| compound | system | functional | remark | result |
|---|---|---|---|---|
| amorphous In-Zn-O with In:Zn = 5:1 | O atom (neighbours In at 2.05 Å (which has 4 O), In at 2.15 Å (5 O), In at 2.25 Å (5 O), In at 2.38 Å (6 O); 2.63 Å from the defect) at an O vacancy (charge +2; the missing O was bonded to 2 In and 2 Zn; nearest metals Zn at 2.3 Å, In at 2.4 Å, In at 2.4 Å, Zn at 2.7 Å and In at 3.8 Å) | r²SCAN | such values missed their lab check; a learned potential made the glass | ¹⁷O quadrupole coupling C_Q (eQV_zz/h) -1.77 MHz; EFG tensor asymmetry 0.66 |
| low-density amorphous InGaZnO$_{4}$ (5.24 g/cm³) | O atom (bonded to 1 In, 1 Ga and 1 Zn; 2.97 Å from the defect) at an O vacancy with one H 2.8 Å away (charge -1; as H on metal; the missing O was bonded to 2 Ga and 2 Zn; the metals nearest to the vacant site are Ga at 1.5 Å, Ga at 1.6 Å, Zn at 2.5 Å, Zn at 2.8 Å and Ga at 3.6 Å) | HSE06 on r2SCAN geometries | such values missed their lab check; a learned potential made the glass; metals trap two of the electrons, and in HSE06 such forms are almost never as stable as charge +1 | ¹⁷O quadrupole coupling C_Q (eQV_zz/h) 4.73 MHz |
| non-crystalline In–Ga–Zn oxide with [In]:[Ga]:[Zn] = 1:3:6 | O atom (bonded to 1 In and 3 Zn; 3.41 Å from the defect) at interstitial H (charge +1; as a hydroxyl; nearest metals Zn at 2.4 Å, Zn at 2.4 Å, Zn at 2.5 Å, In at 2.8 Å and Ga at 2.8 Å) | r²SCAN | such values missed their lab check; a learned potential made the glass; includes a lasting rearrangement of the glass | ¹⁷O quadrupole coupling C_Q (eQV_zz/h) -3.46 MHz; EFG tensor asymmetry 0.48 |
| non-crystalline In–Ga–Zn oxide with [In]:[Ga]:[Zn] = 1:2:1 | O atom (neighbours Ga at 1.88 Å (which has 4 O), In at 2.07 Å (4 O), Zn at 2.09 Å (4 O), Ga at 2.11 Å (5 O); 2.47 Å from the defect) at an O vacancy (charge +2; the missing O was bonded to 2 In, 1 Ga and 1 Zn; nearest metals Ga at 2.1 Å, In at 2.3 Å, Zn at 2.6 Å, In at 3.1 Å and Zn at 3.3 Å) | LAK on r2SCAN geometries | such values missed their lab check; a learned potential made the glass | ¹⁷O quadrupole coupling C_Q (eQV_zz/h) 3.22 MHz; EFG tensor asymmetry 0.43 |
| amorphous In-Ga oxide (In:Ga = 1:1) | O atom (bonded to 3 In and 1 Ga; to 2 In and 1 Ga without the defect; 3.66 Å from the defect) at an O vacancy holding one H (charge -1; as H on metal; the missing O was bonded to 1 In and 2 Ga; nearest metals Ga at 2.0 Å, Ga at 2.2 Å, In at 2.3 Å, In at 2.8 Å and In at 3.5 Å) | r²SCAN | such values missed their lab check; a learned potential made the glass; metals trap two of the electrons, and in HSE06 such forms are almost never as stable as charge +1; includes a lasting rearrangement of the glass | ¹⁷O quadrupole coupling C_Q (eQV_zz/h) 1.47 MHz; EFG tensor asymmetry 0.34 |
| amorphous Ga-Zn-O with Ga:Zn = 5:1 | O atom (bonded to 2 Ga and 1 Zn; 3.83 Å from the defect) at interstitial H (charge -1; as H on metal; nearest metals Zn at 1.7 Å, Ga at 1.7 Å, Zn at 2.8 Å, Ga at 3.1 Å and Ga at 3.1 Å) | HSE06 on r2SCAN geometries | such values missed their lab check; a learned potential made the glass; usually not the lowest form at this charge | ¹⁷O quadrupole coupling C_Q (eQV_zz/h) 6.04 MHz |
| non-crystalline In–Ga–Zn oxide with [In]:[Ga]:[Zn] = 5:1:3 | O atom (bonded to 2 In and 2 Zn; 2.43 Å from the defect) at interstitial H (charge +1; as a hydroxyl; nearest metals Zn at 2.4 Å, Ga at 2.4 Å, In at 2.4 Å, In at 2.5 Å and Zn at 2.6 Å) | HSE06 on r2SCAN geometries | such values missed their lab check; a learned potential made the glass | ¹⁷O quadrupole coupling C_Q (eQV_zz/h) 5.33 MHz |
| amorphous In-Ga-O with In:Ga = 1:2 | O atom (bonded to 2 In and 1 Ga; 3.66 Å from the defect) at an O vacancy with one H 3.6 Å away (charge -1; as H on metal; the missing O was bonded to 1 In and 2 Ga; the metals nearest to the vacant site are In at 1.5 Å, Ga at 1.7 Å, In at 2.5 Å, Ga at 3.0 Å and Ga at 3.3 Å) | LAK on r2SCAN geometries | such values missed their lab check; a learned potential made the glass; metals trap two of the electrons, and in HSE06 such forms are almost never as stable as charge +1 | ¹⁷O quadrupole coupling C_Q (eQV_zz/h) 4.77 MHz |
| amorphous Ga-Zn oxide (Ga:Zn = 1:2) | O atom (bonded to 2 Ga and 1 Zn at 1.86 to 1.98 Å), defect-free, quenched sample 4 | LAK on r2SCAN geometries | such values missed their lab check; a learned potential made the glass | ¹⁷O quadrupole coupling C_Q (eQV_zz/h) 3.93 MHz |
| non-crystalline In–Ga–Zn oxide with [In]:[Ga]:[Zn] = 3:1:1 | O atom (bonded to 3 In and 1 Zn; 3.64 Å from the defect) at an O vacancy with one H 2.1 Å away (charge -1; as H on metal; the missing O was bonded to 1 In and 3 Zn; the metals nearest to the vacant site are Zn at 1.6 Å, Zn at 1.9 Å, In at 2.0 Å, Zn at 2.7 Å and Zn at 3.3 Å) | r²SCAN | such values missed their lab check; a learned potential made the glass; it may ionize in a larger cell; metals trap two of the electrons, and in HSE06 such forms are almost never as stable as charge +1 | ¹⁷O quadrupole coupling C_Q (eQV_zz/h) 2.33 MHz; EFG tensor asymmetry 0.54 |
| amorphous In-Ga-O with In:Ga = 2:1 | O atom (bonded to 2 In and 1 Ga; 3.95 Å from the defect) at an O vacancy holding two H (charge 0; as two H on metals; the missing O was bonded to 1 In and 2 Ga; nearest metals Ga at 2.0 Å, Ga at 2.1 Å, In at 2.4 Å, In at 2.9 Å and Ga at 3.6 Å) | r²SCAN | such values missed their lab check; a learned potential made the glass | ¹⁷O quadrupole coupling C_Q (eQV_zz/h) 5.07 MHz; EFG tensor asymmetry 0.45 |
| amorphous Ga$_{2}$O$_{3}$ | O atom (bonded to 3 Ga; 2.58 Å from the defect) at an O vacancy (charge +2; the missing O was bonded to 3 Ga; nearest metals Ga at 2.2 Å, Ga at 2.5 Å, Ga at 2.5 Å, Ga at 3.0 Å and Ga at 3.6 Å) | HSE06 on r2SCAN geometries | such values missed their lab check; a learned potential made the glass | ¹⁷O quadrupole coupling C_Q (eQV_zz/h) 6.02 MHz |
| amorphous In-Ga-O with In:Ga = 3:1 | O atom (bonded to 3 In and 1 Ga; 2.66 Å from the defect) at an O vacancy holding two H (charge 0; as two H on metals; the missing O was bonded to 2 In and 2 Ga; nearest metals Ga at 1.8 Å, In at 2.3 Å, Ga at 2.5 Å, In at 2.6 Å and Ga at 3.5 Å) | LAK on r2SCAN geometries | such values missed their lab check; a learned potential made the glass | ¹⁷O quadrupole coupling C_Q (eQV_zz/h) -3.98 MHz |
| amorphous In-Ga-Zn oxide (In:Ga:Zn = 2:3:1) | O atom (neighbours Ga at 1.80 Å (which has 4 O), In at 2.08 Å (5 O), In at 2.12 Å (6 O); 4.0 Å from the defect) at an O vacancy holding two H (charge 0; as two H on metals; the missing O was bonded to 1 In and 2 Ga; nearest metals In at 1.9 Å, Ga at 2.0 Å, Ga at 2.5 Å, Ga at 3.2 Å and Ga at 3.6 Å) | HSE06 on r2SCAN geometries | such values missed their lab check; a learned potential made the glass; includes a lasting rearrangement of the glass | ¹⁷O quadrupole coupling C_Q (eQV_zz/h) 4.86 MHz; EFG tensor asymmetry 0.21 |
| amorphous In-Ga-Zn oxide (In:Ga:Zn = 2:1:3) | O atom (neighbours Ga at 1.80 Å (which has 4 O), In at 2.05 Å (5 O), Zn at 2.08 Å (5 O); 2.51 Å from the defect) at an O vacancy holding two H (charge 0; as two H on metals; the missing O was bonded to 1 Ga and 3 Zn; nearest metals Zn at 1.9 Å, Zn at 2.0 Å, Zn at 2.5 Å, Ga at 3.2 Å and Zn at 3.3 Å) | LAK on r2SCAN geometries | such values missed their lab check; a learned potential made the glass | ¹⁷O quadrupole coupling C_Q (eQV_zz/h) 3.94 MHz; EFG tensor asymmetry 0.76 |
| non-crystalline In–Ga–Zn oxide with [In]:[Ga]:[Zn] = 10:1:1 | O atom (bonded to 2 In and 1 Zn; 3.05 Å from the defect) at an O vacancy holding two H (charge +2; as one H on metal and a hydroxyl; the missing O was bonded to 3 In and 1 Ga; nearest metals Ga at 1.8 Å, In at 2.2 Å, In at 2.5 Å, In at 2.8 Å and In at 3.6 Å) | HSE06 on r2SCAN geometries | such values missed their lab check; a learned potential made the glass; includes a lasting rearrangement of the glass | ¹⁷O quadrupole coupling C_Q (eQV_zz/h) 3.78 MHz |